Computed values

At the Hartree-Fock level, BiScO3 (bismuth scandium oxide) (space group R3c) (remark: doubtful) shows an ω_max(Γ) of the simulation cell of 753.4 cm-1.
According to r2SCAN+D3(BJ), ZrSnSSe3 (space group Cm) has an ω_max(Γ) of the simulation cell of 310.5 cm-1.
According to r²SCAN, PbCd3SeS3 (space group Cm) has an ω_max(Γ) of the simulation cell of 283.1 cm-1 and a ΔE_mix vs. I-42m PbCd3Se4 and I-42m PbCd3S4 of -4.765 meV atom⁻¹.
According to GGA-PBEsol, Ag2Te (disilver telluride) (space group P2_12_12_1) has an ω_max(Γ) of the simulation cell of 169.3 cm-1.
According to r²SCAN, CsTlInNbTe4 (space group I222) has an ω_max(Γ) of the simulation cell of 269.3 cm-1 and a ΔE_mix vs. I-42m CsTl2NbTe4 and I-42m CsIn2NbTe4 of -3.796 meV atom⁻¹.
According to GGA-PBEsol, SiSeS (space group I212121) has an ω_max(Γ) of the simulation cell of 526.0 cm-1 and a ΔE_mix vs. I-42d SiS2 and I-42d SiSe2 of 6.416 meV atom⁻¹.
According to GGA-PBEsol, SrCa2Se3 (strontium calcium selenide) (space group Immm) has an ω_max(Γ) of the simulation cell of 229.0 cm-1.
According to HSE06, Ga3BP3Sb (space group Amm2) has an ω_max(Γ) of the simulation cell of 627.3 cm-1.
According to r2SCAN+D3(BJ), PdTeIBr (space group P2_1/m) has an ω_max(Γ) of the simulation cell of 214.3 cm-1.
At the GGA-PBEsol level, pyrite-type silicon(IV) oxide (space group Pa-3) shows an ω_max(Γ) of the simulation cell of 805.5 cm-1.
According to HSE06, AuAlS2 (space group I-42d) has an ω_max(Γ) of the simulation cell of 445.7 cm-1.
At the MACE-MPA-0 (machine-learned potential) level, cubic germanium(II) telluride (space group Fm-3m) shows an ω_max(Γ) of the simulation cell of 86.77 cm-1.
According to GGA-PBEsol, NaCN (sodium cyanide) (space group Cc) has an ω_max(Γ) of the simulation cell of 2139 cm-1.
At the r²SCAN level, Ba2S3 (barium sulfide) (space group Cmc2_1) shows an ω_max(Γ) of the simulation cell of 431.7 cm-1.
At the HSE06+D3(BJ) level, ordered MgTe0.5S0.5 (space group Cm) shows an ω_max(Γ) of the simulation cell of 363.4 cm-1.
At the r2SCAN+D3(BJ)-ATM level, ZrTi3N4O2 (space group Amm2) shows an ω_max(Γ) of the simulation cell of 892.7 cm-1 and a ΔE_mix vs. I4/mmm Zr2N2O and I4/mmm Ti2N2O of 24.88 meV atom⁻¹.
At the HSE06 level, LiCuInAlTe4 (space group I-4) shows an ω_max(Γ) of the simulation cell of 351.3 cm-1 and a ΔE_mix vs. I-4 Cu2InAlTe4 and I-4 Li2InAlTe4 of 7.848 meV atom⁻¹.
At the rVV10 level, 2H-tungsten(IV) telluride (space group P6_3/mmc) shows an ω_max(Γ) of the simulation cell of 230.7 cm-1.
According to r²SCAN, K2SnPbF6 (potassium tin lead fluoride) (space group Pm) has an ω_max(Γ) of the simulation cell of 501.4 cm-1.
At the r²SCAN level, Rb2TiBrCl5 (space group I4mm) shows an ω_max(Γ) of the simulation cell of 330.9 cm-1 and a ΔE_mix vs. Fm-3m Rb2TiBr6 and Fm-3m Rb2TiCl6 of 2.550 meV atom⁻¹.
At the LDA level, Al4S4TeSe (space group Imm2) shows an ω_max(Γ) of the simulation cell of 495.7 cm-1 and a ΔE_mix vs. I41md Al2S2Se and I41md Al2S2Te of 1.375 meV atom⁻¹.
At the r²SCAN level, KAlTe2 (potassium aluminum telluride) (space group I4/mcm) shows an ω_max(Γ) of the simulation cell of 343.3 cm-1.
According to r²SCAN, MoO3 (molybdic anhydride) (space group P-42_1m) has an ω_max(Γ) of the simulation cell of 1018 cm-1.
According to HSE06, Ga4InN5 (space group Immm) has an ω_max(Γ) of the simulation cell of 670.1 cm-1.
According to MACE-MPA-0 (machine-learned potential), MnTe (manganese monotelluride) (space group Cmc2_1) (+1.6% [100] uniaxial strain) has an ω_max(Γ) of the simulation cell of 171.3 cm-1.
According to r²SCAN, Cd4SeS3 (space group Amm2) has an ω_max(Γ) of the simulation cell of 299.8 cm-1 and a ΔE_mix vs. P42/mnm CdS and P42/mnm CdSe of 4.449 meV atom⁻¹.
According to r²SCAN, Zr2P2TeSe (space group Imm2) has an ω_max(Γ) of the simulation cell of 339.1 cm-1.
According to SevenNet-0+D3(BJ) (machine-learned potential), GeGaSbS (space group P3m1) has an ω_max(Γ) of the simulation cell of 289.8 cm-1.
At the r²SCAN level, Rb2K2Na4SeS3 (space group I4mm) shows an ω_max(Γ) of the simulation cell of 235.4 cm-1 and a ΔE_mix vs. P4mm RbKNa2Se2 and P4mm RbKNa2S2 of 4.189 meV atom⁻¹.
According to r²SCAN, SeO2 (selenious anhydride) (space group P4_12_12) has an ω_max(Γ) of the simulation cell of 862.3 cm-1.
According to r2SCAN+D3(BJ), Ge3Ga3Sb3SeS2 (space group P31m) has an ω_max(Γ) of the simulation cell of 301.8 cm-1 and a ΔE_mix vs. P3m1 GeGaSbSe and P3m1 GeGaSbS of -1.438 meV atom⁻¹.
At the r²SCAN level, BeAg2SiS4 (space group I-42m) shows an ω_max(Γ) of the simulation cell of 586.3 cm-1.